* Zn2AuCu2 in P4/mbm: r2SCAN meta-GGA average net Bader charge per Cu atom -0.12 e, average net Bader charge per Au atom -0.45 e, average net Bader charge per Zn atom 0.35 e
* Ag2PbInBr8 in P2/m: HSE06 hybrid DFT largest unsigned sphere-projected magnetic moment among bromine sites 0.17 μ_B, largest unsigned sphere-projected magnetic moment among silver sites 0.12 μ_B
* AuPdNaO4 in Imma: r2SCAN meta-GGA atomic volume 13.3 Å³/atom
* Ru4WTa5 in P4/mmm: r2SCAN meta-GGA magnetic moment per atom 0.14 μB/atom
* SnIr2Ti2 in P4/mbm: r2SCAN meta-GGA tin 5p occupation number per atom 2.9, tin 5p band centre (filled states only, Fermi level at zero) -3.89 eV
* Bi4FrF13 in I-4: r2SCAN meta-GGA shortest Bi–F bond length 2.15 angstrom, shortest Fr–F bond length 2.90 angstrom
* FeNbP2 in Pnma: r2SCAN meta-GGA ρλ along the worst axis 33.4 ×10⁻¹⁶ Ω m², spin polarization of the current 10 %
* C14H13N4O6V in P-1: r2SCAN+rVV10 electric field gradient Vzz at V -4.59 ×10²¹ V/m², EFG asymmetry parameter η at the V site 0.46, V NQCC (absolute value) 5.77 MHz, frequency of the uppermost V NQR line 1.21 MHz
* Hf4AgN3 in R-3m: r2SCAN meta-GGA silver 4d occupation number per atom 9.7, silver 4d band centre (filled states only, Fermi level at zero) -4.95 eV, hafnium 5d occupation number per atom 2.6, hafnium 5d band centre (filled states only, Fermi level at zero) -3.75 eV, nitrogen 2p occupation number per atom 4.1, nitrogen 2p band centre (filled states only, Fermi level at zero) -5.95 eV
* Ir4Ni2Fe3 in C2/m: r2SCAN meta-GGA plasma frequency ωp 3.43 eV, vF,rms 2.64 ×10⁵ m/s, λ × ρ0 12.2 ×10⁻¹⁶ Ω m², lowest free-carrier plasma energy 2.01 eV, maximum plasma frequency 5.02 eV, product of resistivity and electron mean free path along the most favourable axis 6.09 ×10⁻¹⁶ Ω m²
* Cu3PtSr2As4 in P-4m2: r2SCAN meta-GGA ρλ along the worst axis 31.1 ×10⁻¹⁶ Ω m²
* SnCuLaS3 in P21/m: r2SCAN meta-GGA energy separation ΔE to the next valence band 0.13 eV
* AlCu2YSr2O7 in Ima2: r2SCAN meta-GGA ΔHf -2.59 eV atom⁻¹
* OsBaO5 in Imm2: r2SCAN meta-GGA theoretical band gap 1.66 eV
* CuRhTi4 in Cmmm: r2SCAN meta-GGA bare Drude plasma energy 2.94 eV, smallest eigenvalue of the unscreened plasma frequency tensor 2.86 eV, lowest-energy plasmon 15.74 eV, −ε′/ε″ (633 nm) 0.07, percentage of solar radiation absorbed by an opaque slab 38 %, daylight transmittance of a 10 nm film 16 %
* Sc3CSeF in P21/m: r2SCAN meta-GGA CIELAB lightness L* 61, CIELAB a* -6, CIELAB b* -2, C* 6